First-principles data

RPBE on r2SCAN geometries gives Au solute in TiC [Fm3̄m] (chemical-potential range limited by precipitation of the pure elements or by vacancies forming spontaneously, without other compounds as competing phases) (remark: the same calculation in r2SCAN missed its lab check) an equilibrium activation energy for diffusion by the C vacancy mechanism, relative to its most stable site (Ti-rich limit) of 2.76 eV and an equilibrium activation energy Q for diffusion via C vacancies in the C-rich limit, measured from its lowest-energy site of 3.26 eV.